DFT results

Si vacancy near the interface of SiO2 on the polar faces of 4H-SiC (model 3), 3.2 Å into the 4H-SiC from interface 1, the Si face, (0001), of 4H-SiC against SiO2, at a site bonded to 4 C by DFT-HSE06 (remark: one site in one model; this method missed its lab check) -> isotropic C-13 hyperfine coupling of the atom with the largest spin density, charge state -2 62.5 MHz
C on O's site with added H near the interface of amorphous SiO2 on amorphous InGaZnO4 (model 2), 1.9 Å into the amorphous InGaZnO4 from interface 1 by DFT-HSE06 (remark: one site in one model; its depth differs with its charge; this method missed its lab check) -> isotropic C-13 hyperfine coupling of the atom with the largest spin density, charge state 0 41.8 MHz
C on O's site with added H near the interface of amorphous Al2O3 on β-Ga2O3(-201), 3.4 Å into the β-Ga2O3 from interface 1 by DFT-HSE06 (remark: one site in one model; this method missed its lab check) -> isotropic C-13 hyperfine coupling of the atom with the largest spin density, charge state +2 81.0 MHz
interstitial C near the interface of amorphous Al2O3 on amorphous InGa3Zn2O8, 0.8 Å into the amorphous InGa3Zn2O8 from interface 2, bonded to 1 Ga + 2 O at charge +2, bonded to 1 Ga + 1 In + 1 O at charge 0 by DFT-HSE06 (remark: one site in one model; this method missed its lab check) -> isotropic C-13 hyperfine coupling of the atom with the largest spin density, charge state +1 -18.4 MHz